We ran r2SCAN+U on Cr2 O7 Zn2 in C2/c, #15 and found that its C44 is 45.9 GPa, its C55 is 37.0 GPa, its C66 is 26.7 GPa, its C15 is 11.3 GPa, its C25 is 11.0 GPa and its C35 is 21.0 GPa.